DFT results

BrCa2CoO3 (No. 129) by HSE06+D3(BJ) -> ΔHf -2.36 eV/atom
Sr4Bi2O (strontium bismuth oxide) (No. 139) by LDA (remark: doubtful: it includes the strain energy of another functional's geometry) -> ΔHf -1.63 eV/atom
Li2NbVTe4 (P-6m2) by r2SCAN -> ΔHf -0.70 eV/atom
ordered AlP0.8As0.2 (No. 166) by PET-OMAD-S (machine-learned potential) -> ΔHf -0.34 eV/atom
Hg2Zn4SSe5 (Cm) by HSE06 -> ΔHf -0.67 eV/atom
intermetallic Ta3Cd2 (No. 139) by PBEsol -> ΔHf 0.17 eV/atom
perovskite potassium magnesium fluoride (No. 221) by PBEsol+SOC (remark: doubtful: it includes the strain energy of another functional's geometry) -> ΔHf -3.32 eV/atom
Na3BrI2 (Cc) by r2SCAN (remark: doubtful: it includes the strain energy of another functional's geometry) -> ΔHf -1.62 eV/atom